Q: What does PBE give for ordered Cd0.2Zn0.8Se(11-20) surface [R3m] (8.1 Å film)?
A: The VBM depth below vacuum is 5.61 eV.